Q: What does r²SCAN + T-matrix and Boltzmann transport give for N on P's site in zinc-blende AlP (F-43m) (neutral, 1e20 defects/cm³) (remark: this method missed its lab check)?
A: The lattice thermal conductivity suppression (1 − κL/κL,0) at 300 K is 33 % and the increase in thermal resistivity at 300 K is 4.6 m K/kW.

Task: estimate the r²SCAN + T-matrix and Boltzmann transport result for Ga-site La (La_Ga) in gallium arsenide (neutral, La relaxed off the site, 1e20 defects/cm³) (remark: this method missed its lab check; rough, as an atom is too loosely held to be harmonic).
Answer: lattice thermal conductivity suppression (1 − κL/κL,0) at 300 K 61 % and increase in thermal resistivity at 300 K 37 m K/kW

Q: What does PBEsol (partly with r²SCAN force constants) + T-matrix and Boltzmann transport give for Si-site Mo (Mo_Si) in 4H-silicon carbide (P6_3mc) (4H polytype, quasi-cubic (k) Si site, charge +2, no free-carrier scattering, 1e20 defects/cm³, averaged over directions) (remark: the same calculation in r2SCAN missed its lab check on dopants that give free carriers; the defect's scattering is probably a little low; from a small supercell, whose images affect the defect strongly)?
A: The lattice thermal conductivity suppression (1 − κL/κL,0) at 300 K is 64 % and the increase in thermal resistivity at 300 K is 4.1 m K/kW.

Q: What does PBEsol (partly with r²SCAN force constants) + T-matrix and Boltzmann transport give for interstitial B in C (Fd-3m) (neutral, 1 unpaired electron, 1e20 defects/cm³) (remark: the same calculation in r2SCAN missed its lab check; leaves out scattering by the defect's spin or reorientation; from a small supercell, whose images affect the defect strongly)?
A: The lattice thermal conductivity suppression (1 − κL/κL,0) at 300 K is 73 % and the increase in thermal resistivity at 300 K is 1.1 m K/kW.

Q: What does r²SCAN + T-matrix and Boltzmann transport give for O at a substitutional site (O_Ge) in germanium (charge -1, 1 unpaired electron, O relaxed off the site, like an interstitial beside a vacancy, no free-carrier scattering, 1e20 defects/cm³) (remark: this method missed its lab check on dopants that give free carriers; leaves out scattering by the defect's spin or reorientation; rough, as an atom is too loosely held to be harmonic)?
A: The lattice thermal conductivity suppression (1 − κL/κL,0) at 300 K is 63 % and the increase in thermal resistivity at 300 K is 28 m K/kW.

Task: estimate the r²SCAN + T-matrix and Boltzmann transport result for Cu at an interstitial site (Cu_i) in gallium nitride (charge +1, no free-carrier scattering, 1e20 defects/cm³, averaged over directions) (remark: this method missed its lab check on dopants that give free carriers; the defect's scattering is probably a little low).
Answer: lattice thermal conductivity suppression (1 − κL/κL,0) at 300 K 55 % and increase in thermal resistivity at 300 K 5.1 m K/kW

Task: estimate the r²SCAN + T-matrix and Boltzmann transport result for V_Be in bromellite (beryllium oxide) (charge -2, no free-carrier scattering, 1e20 defects/cm³, averaged over directions) (remark: this method missed its lab check on dopants that give free carriers; the defect's scattering is probably a little low; a lower structure may have been missed; this charge state may not be the stable one).
Answer: lattice thermal conductivity suppression (1 − κL/κL,0) at 300 K 50 % and increase in thermal resistivity at 300 K 2.8 m K/kW

Q: What does PBEsol (partly with r²SCAN force constants) + T-matrix and Boltzmann transport give for F at an interstitial site (F_i) in indium phosphide (charge -1, no free-carrier scattering, 1e20 defects/cm³) (remark: the same calculation in r2SCAN missed its lab check on dopants that give free carriers; the defect's scattering is probably a little low)?
A: The lattice thermal conductivity suppression (1 − κL/κL,0) at 300 K is 42 % and the increase in thermal resistivity at 300 K is 14 m K/kW.

Task: estimate the r²SCAN + T-matrix and Boltzmann transport result for Ge on As's site in zinc-blende AlAs (F-43m) (charge -1, no free-carrier scattering, 1e20 defects/cm³) (remark: this method missed its lab check on dopants that give free carriers; the defect's scattering is probably a little low; the change in the bonds probably reaches beyond the atoms calculated).
Answer: lattice thermal conductivity suppression (1 − κL/κL,0) at 300 K 17 % and increase in thermal resistivity at 300 K 2.1 m K/kW

Task: estimate the PBEsol (partly with r²SCAN force constants) + T-matrix and Boltzmann transport result for Hf-site Y (Y_Hf) in m-hafnium oxide (charge -1, no free-carrier scattering, 1e20 defects/cm³, averaged over directions) (remark: the same calculation in r2SCAN missed its lab check on dopants that give free carriers; the defect's scattering is probably a little low; the host's anharmonic force constants fit less well than usual).
Answer: lattice thermal conductivity suppression (1 − κL/κL,0) at 300 K 6.2 % and increase in thermal resistivity at 300 K 5.0 m K/kW

Task: estimate the PBEsol (partly with r²SCAN force constants) + T-matrix and Boltzmann transport result for Ga-site Fe (Fe_Ga) in β-gallium oxide (octahedral Ga site, neutral, 5 unpaired electrons, 1e20 defects/cm³, averaged over directions) (remark: the same calculation in r2SCAN missed its lab check; leaves out scattering by the defect's spin or reorientation; the change in the bonds probably reaches beyond the atoms calculated; probably a little high, from the phonon mesh).
Answer: lattice thermal conductivity suppression (1 − κL/κL,0) at 300 K 0.83 % and increase in thermal resistivity at 300 K 0.49 m K/kW

Q: What does HSE06 (partly with r²SCAN force constants) + T-matrix and Boltzmann transport give for Ti on Mg's site in MgO (Fm-3m) (charge +2, no free-carrier scattering, 1e20 defects/cm³) (remark: the same calculation in r2SCAN missed its lab check on dopants that give free carriers; the defect's scattering is probably a little low)?
A: The lattice thermal conductivity suppression (1 − κL/κL,0) at 300 K is 19 % and the increase in thermal resistivity at 300 K is 4.1 m K/kW.

Q: What does r²SCAN + T-matrix and Boltzmann transport give for F at a substitutional site (F_Si) in silicon (charge +1, F relaxed off the site, no free-carrier scattering, 1e20 defects/cm³) (remark: this method missed its lab check on dopants that give free carriers; rough, as an atom is too loosely held to be harmonic)?
A: The lattice thermal conductivity suppression (1 − κL/κL,0) at 300 K is 73 % and the increase in thermal resistivity at 300 K is 16 m K/kW.

Task: estimate the PBEsol (partly with r²SCAN force constants) + T-matrix and Boltzmann transport result for Ru on Al's site in wurtzite AlN (P63mc) (charge +1, no free-carrier scattering, 1e20 defects/cm³, averaged over directions) (remark: the same calculation in r2SCAN missed its lab check on dopants that give free carriers; the defect's scattering is probably a little low; from a small supercell, whose images affect the defect strongly).
Answer: lattice thermal conductivity suppression (1 − κL/κL,0) at 300 K 63 % and increase in thermal resistivity at 300 K 5.4 m K/kW

Task: estimate the PBEsol (partly with r²SCAN force constants) + T-matrix and Boltzmann transport result for B-site Al (Al_B) in c-boron nitride (neutral, 1e20 defects/cm³) (remark: the same calculation in r2SCAN missed its lab check).
Answer: lattice thermal conductivity suppression (1 − κL/κL,0) at 300 K 47 % and increase in thermal resistivity at 300 K 1.0 m K/kW

Task: estimate the PBEsol (partly with r²SCAN force constants) + T-matrix and Boltzmann transport result for a vacancy on P's site in zinc-blende GaP (F-43m) (charge +1, no free-carrier scattering, 1e20 defects/cm³) (remark: the same calculation in r2SCAN missed its lab check on dopants that give free carriers; the defect's scattering is probably a little low; a lower structure may have been missed; this charge state may not be the stable one; rough, as an atom is too loosely held to be harmonic).
Answer: lattice thermal conductivity suppression (1 − κL/κL,0) at 300 K 79 % and increase in thermal resistivity at 300 K 40 m K/kW

Q: What does PBEsol (partly with r²SCAN force constants) + T-matrix and Boltzmann transport give for As-site Te (Te_As) in indium arsenide (charge +1, no free-carrier scattering, 1e20 defects/cm³) (remark: the same calculation in r2SCAN missed its lab check on dopants that give free carriers; the defect's scattering is probably a little low; the host's gap nearly or wholly closes in this functional)?
A: The lattice thermal conductivity suppression (1 − κL/κL,0) at 300 K is 26 % and the increase in thermal resistivity at 300 K is 17 m K/kW.

Task: estimate the HSE06 (partly with r²SCAN force constants) + T-matrix and Boltzmann transport result for Ca on Si's site in zinc-blende GeSi (F-43m) (ordered model, neutral, Ca relaxed off the site, 1e20 defects/cm³) (remark: the same calculation in r2SCAN missed its lab check; rough, as its electronic state depends on the k-points; the real, disordered material conducts heat much less well; rough, as it relaxed to another structure than r2SCAN's; that move may be an artifact of one k-point; rough, as its distortion may be an artifact of one k-point).
Answer: lattice thermal conductivity suppression (1 − κL/κL,0) at 300 K 81 % and increase in thermal resistivity at 300 K 33 m K/kW

Task: estimate the PBEsol (partly with r²SCAN force constants) + T-matrix and Boltzmann transport result for Zr-site As (As_Zr) in monoclinic zirconia (charge -1, no free-carrier scattering, 1e20 defects/cm³, averaged over directions) (remark: the same calculation in r2SCAN missed its lab check on dopants that give free carriers; the defect's scattering is probably a little low; the host's anharmonic force constants fit less well than usual).
Answer: lattice thermal conductivity suppression (1 − κL/κL,0) at 300 K 8.4 % and increase in thermal resistivity at 300 K 8.6 m K/kW

Q: What does HSE06 (partly with r²SCAN force constants) + T-matrix and Boltzmann transport give for Ge-site Si (Si_Ge) in argutite (germanium dioxide) (neutral, 1e20 defects/cm³, averaged over directions) (remark: the same calculation in r2SCAN missed its lab check)?
A: The lattice thermal conductivity suppression (1 − κL/κL,0) at 300 K is 7.1 % and the increase in thermal resistivity at 300 K is 1.5 m K/kW.

Task: estimate the r²SCAN + T-matrix and Boltzmann transport result for Zn-site Ti (Ti_Zn) in zinc oxide (charge +2, no free-carrier scattering, 1e20 defects/cm³, averaged over directions) (remark: this method missed its lab check on dopants that give free carriers; the defect's scattering is probably a little low).
Answer: lattice thermal conductivity suppression (1 − κL/κL,0) at 300 K 23 % and increase in thermal resistivity at 300 K 6.4 m K/kW

Q: What does r²SCAN + T-matrix and Boltzmann transport give for Al on In's site in bixbyite In2O3 (Ia-3) (S6-symmetric In site, neutral, 1e20 defects/cm³) (remark: this method missed its lab check)?
A: The lattice thermal conductivity suppression (1 − κL/κL,0) at 300 K is 5.9 % and the increase in thermal resistivity at 300 K is 4.7 m K/kW.

Q: What does HSE06 (partly with r²SCAN force constants) + T-matrix and Boltzmann transport give for O-site N (N_O) in alpha-alumina (R-3c) (charge +5, N relaxed off the site, like an interstitial beside a vacancy, no free-carrier scattering, 1e20 defects/cm³, averaged over directions) (remark: the same calculation in r2SCAN missed its lab check on dopants that give free carriers; the defect's scattering is probably a little low)?
A: The lattice thermal conductivity suppression (1 − κL/κL,0) at 300 K is 35 % and the increase in thermal resistivity at 300 K is 14 m K/kW.

Task: estimate the PBEsol (partly with r²SCAN force constants) + T-matrix and Boltzmann transport result for B-site Sb (Sb_B) in c-boron arsenide (charge +2, no free-carrier scattering, 1e20 defects/cm³) (remark: the same calculation in r2SCAN missed its lab check on dopants that give free carriers; from a small supercell, whose images affect the defect strongly).
Answer: lattice thermal conductivity suppression (1 − κL/κL,0) at 300 K 88 % and increase in thermal resistivity at 300 K 6.1 m K/kW

Q: What does r²SCAN + T-matrix and Boltzmann transport give for Si-site C (C_Si) in beta-silicon nitride (charge -2, C relaxed off the site, no free-carrier scattering, 1e20 defects/cm³, averaged over directions) (remark: this method missed its lab check on dopants that give free carriers; the defect's scattering is probably a little low; this method makes the pure crystal's conductivity far too high; a defect's relative effect may be much too large)?
A: The lattice thermal conductivity suppression (1 − κL/κL,0) at 300 K is 44 %.